Computed values

PW6B95-D3(BJ)//ωB97X-D3(BJ) predicts that the product complex for the gas-phase protonolysis reaction WOF3I + HI → WOF2I2 + HF (multiplicity: singlet) (remark: not checked against measurements) has an enthalpy minus the summed enthalpies of the isolated reactants, all at 298 K of -7.1 kJ/mol. ωB97M-V//ωB97X-D3(BJ) gives the gas-phase adduct of Pt(CH3)2 with HBr preceding oxidative addition to form PtH(CH3)2Br (multiplicity: singlet) (remark: not checked against measurements) an enthalpy minus the summed enthalpies of the isolated reactants, all at 298 K of -40.4 kJ/mol. PW6B95-D3(BJ)//ωB97X-D3(BJ) gives an intermediate of the gas-phase protolysis Pt(MeCp)(CH3)3 + HBr → Pt(MeCp)(CH3)2Br + CH4 (singlet state, with the old Pt-C and the new H-C as its only reacting bonds) (remark: not checked against measurements) an enthalpy minus the summed enthalpies of the isolated reactants, all at 298 K of 78.4 kJ/mol. PW6B95-D3(BJ)//ωB97X-D3(BJ) gives the gas-phase adduct of RuOF4 with CH3OH preceding protonolysis to RuO(CH3O)F3 and HF (multiplicity: singlet) (remark: not checked against measurements) an enthalpy minus the summed enthalpies of the isolated reactants, all at 298 K of -57.8 kJ/mol. r2SCAN-D4//ωB97X-D3(BJ) predicts that the reactant complex of the gas-phase reaction MoH2Cp2 + HOSiH2OSiH2OH → MoH(OSiH2OSiH2OH)Cp2 + H2 (singlet; path: direct proton transfer from the second OH; second reactant: a molecular model of a pair of neighbouring silanols; surface modeled: silica) (remark: not checked against measurements) has an enthalpy minus the summed enthalpies of the isolated reactants, all at 298 K of -58.4 kJ/mol. PBE0-D3(BJ)//ωB97X-D3(BJ) gives an intermediate of the gas-phase ligand exchange Sc(Me-amd)Cp2 + AlH3 → ScHCp2 + AlH2(Me-amd) (singlet, with both the old and the new bonds; Me-amd: N,N'-dimethylacetamidinate) (remark: not checked against measurements) an enthalpy minus the summed enthalpies of the isolated reactants, all at 298 K of -158.2 kJ/mol. PBE0-D3(BJ)//ωB97X-D3(BJ) gives the pre-abstraction complex for ZrF4 + SiCl3 → ZrF3 + SiCl3F (gas phase) (doublet spin state) (remark: not checked against measurements) an enthalpy minus the summed enthalpies of the isolated reactants, all at 298 K of -16.0 kJ/mol. PBE0-D3(BJ)//ωB97X-D3(BJ) gives the product complex of the gas-phase abstraction Pt(CH3)2(cod) + F → Pt(cyclo[CH2CH2CHCHCH2CHCHCH])(CH3)2 + HF (doublet; cod: 1,5-cyclooctadiene) (remark: not checked against measurements) an enthalpy minus the summed enthalpies of the isolated reactants, all at 298 K of -221.8 kJ/mol. ωB97M-V//ωB97X-D3(BJ) predicts that the product complex for the gas-phase ligand-exchange reaction NiHCl + AlH3 → NiH2 + AlH2Cl (2S+1 = 3) (remark: not checked against measurements) has an enthalpy minus the summed enthalpies of the isolated reactants, all at 298 K of -165.2 kJ/mol. PBE0-D3(BJ)//ωB97X-D3(BJ) gives the product complex of the gas-phase ligand exchange Rh(hfac)(CO)2 + AlCl3 → RhCl(CO)2 + Al(hfac)Cl2 (singlet; hfac: hexafluoroacetylacetonate) (remark: not checked against measurements) an enthalpy minus the summed enthalpies of the isolated reactants, all at 298 K of -157.5 kJ/mol. ωB97M-V//ωB97X-D3(BJ) gives an intermediate of the gas-phase protolysis RuCp2 + PH3 → Ru(PH2)Cp + CpH (singlet, whose only reacting bonds are the old Ru-C and the new Ru-P, off the path) (remark: not checked against measurements) an enthalpy minus the summed enthalpies of the isolated reactants, all at 298 K of 152.2 kJ/mol. ωB97M-V//ωB97X-D3(BJ) gives an intermediate of the gas-phase oxidative addition IrCl3 + SiH2Cl2 → IrH(SiHCl2)Cl3 (triplet, with both the old and the new bonds) (remark: not checked against measurements; strong spin-orbit coupling is left out) an enthalpy minus the summed enthalpies of the isolated reactants, all at 298 K of -67.6 kJ/mol. ωB97M-V//ωB97X-D3(BJ) gives the reactant complex of the gas-phase ligand exchange Pt(CH3)2(cod) + AlH(CH3)2 → PtH(CH3)(cod) + Al(CH3)3 (singlet; cod: 1,5-cyclooctadiene) (remark: not checked against measurements) an enthalpy minus the summed enthalpies of the isolated reactants, all at 298 K of -56.8 kJ/mol. r2SCAN-D4//ωB97X-D3(BJ) predicts that the reactant complex of the gas-phase reaction Hf(CH3O)(MeCp)2(CH3) + B(OH)(OSiH3)2 → Hf(OB(OSiH3)2)(CH3O)(MeCp)2 + CH4 (singlet; second reactant: a molecular model of boron's hydroxyl; surface modeled: silica) (remark: not checked against measurements) has an enthalpy minus the summed enthalpies of the isolated reactants, all at 298 K of -61.8 kJ/mol. PW6B95-D3(BJ)//ωB97X-D3(BJ) predicts that the reactant complex of the gas-phase abstraction Cu(dmap)2 + OH → Cu(CH3N(CH3)CH2C(CH3)O)(dmap) + H2O (singlet; dmap: 1-dimethylamino-2-propoxide) (remark: not checked against measurements) has an enthalpy minus the summed enthalpies of the isolated reactants, all at 298 K of -94.7 kJ/mol. PBE0-D3(BJ)//ωB97X-D3(BJ) predicts that an intermediate of the gas-phase protolysis Mo(CH2CHCH2)4 + HI → Mo(CH2CHCH2)3I + CH3CHCH2 (singlet, whose only reacting bonds are the old Mo-C and the new H-C) (remark: not checked against measurements) has an enthalpy minus the summed enthalpies of the isolated reactants, all at 298 K of 14.0 kJ/mol.